DFT results

formula & symmetry & case & method & remark & result \\
\hline
B1 Cu1 S2 & I-42d & - & DFT (r2SCAN) & - & calculated density 4.09 g/cc; decomposition energy (negative if stable) -15 meV atom⁻¹; cohesive energy of the solid 4.43 eV per atom \\
O6 Sr1 W2 & C2/m & - & hybrid DFT (HSE06) & - & theoretical band gap 2.57 eV \\
Mg3 O6 Te1 & R-3 & - & DFT (r2SCAN) & - & r2SCAN Boltzmann-transport lattice thermal conductivity κl along the best-conducting direction at 300 K 8.38 W m⁻¹ K⁻¹ \\
Sc2SbTe & P63/mmc & - & DFT (r2SCAN) & - & intraband plasma energy at the r2SCAN level 3.19 eV; ρ(300 K) for 8 nm × 8 nm wire from r2SCAN 41.6 micro-ohm cm; phonon contribution to the resistivity at 77 K (Ziman formula, r2SCAN meta-GGA) 4.86 micro-ohm cm; electron transport lifetime τtr at 300 K (Drude model, r2SCAN) 14.2 fs; r2SCAN phonon-limited TCR at 300 K 0.367 % per K; r2SCAN electrical resistivity anisotropy ratio (max/min) 2.63 \\
O7 Rb4 V2 & C2/m & - & r2SCAN+U with independent particles and r2SCAN+U's gap & - & constringence 18.0; polarization-dependent absorption edge shift 0.15 eV; ε∞ (IPA) 3.36; abs. coeff. (589 nm) 0.00 per μm; photovoltaic efficiency limit for an absorber thickness of 30 nm 0.0 % \\
Y3InN2 & P63/mmc & - & hybrid DFT (HSE06) & without scattering by electrons; metallic, and in good metals electrons carry most of the heat; the lattice part leaves out scattering by electrons, so may be too high & PBEsol Wiedemann-Franz electronic thermal conductivity κel at 300 K 27.00 W m⁻¹ K⁻¹; 300 K lattice thermal conductivity (LTC) along a from the Peierls–Boltzmann equation using HSE06 7.63 W m⁻¹ K⁻¹; bb component of the lattice thermal conductivity tensor at 300 K (BTE with HSE06 force constants) 7.63 W m⁻¹ K⁻¹; phonon thermal conductivity along c at 300 K from Boltzmann transport calculations with the HSE06 hybrid functional 3.89 W m⁻¹ K⁻¹; κL,avg (300 K, isotopically pure, BTE, HSE06) 6.39 W m⁻¹ K⁻¹; BTE-calculated κ_latt in the direction of easiest heat flow at 300 K (DFT-HSE06) 7.63 W m⁻¹ K⁻¹ \\
Ag3AsS4 & Pmn21 & - & r2SCAN+rVV10 & - & enthalpy of formation -0.14 eV per atom \\
rock-salt BaO & Fm-3m & - & ensemble Monte Carlo (on r2SCAN's valleys corrected by HSE06) & - & Monte Carlo electron mobility along the field 44 cm² V⁻¹ s⁻¹; average energy per electron in an electric field of 300 kV/cm 0.056 eV; mean electron velocity over the first 50 nm of travel (E = 300 kV/cm) 0.74 10⁷ cm/s; electron drift velocity at 300 kV/cm 0.76 10⁷ cm/s \\
Ga4 Sb2 Se1 Sn1 & I-4 & - & r2SCAN+rVV10 & - & calculated density 5.42 g/cc; decomposition energy (negative if stable) 58 meV atom⁻¹; cohesive energy of the solid 3.18 eV per atom \\
Mg1 Rh2 Ta1 & I4/mmm & - & DFT (r2SCAN) & - & G 82 GPa; Young modulus 217 GPa \\
Al2Si2O7 & C2/c & - & r2SCAN+rVV10 & - & r2SCAN Boltzmann-transport lattice thermal conductivity κl along the best-conducting direction at 300 K 24.01 W m⁻¹ K⁻¹ \\
B1 Ge2 V5 & I4/mcm & (211) facet & DFT (r2SCAN) & - & work function Φ 3.67 eV \\